Simulation summary

TiWAl in P63/mmc was studied in hybrid DFT (HSE06), where its theoretical band-gap energy equals 0.00 eV.
Within hybrid DFT (HSE06), In2AlBAs4 in Amm2 (lattice fixed to that of In2AlBP4) (remark: without LO-TO splitting) is found to have a highest phonon wavenumber at q = 0 (without LO–TO splitting) of 628 1/cm.